Simulation summary

* rhombohedral SnCu2Sb (R3m): MACE-MPA-0 (machine-learned potential) bulk elastic modulus 62 GPa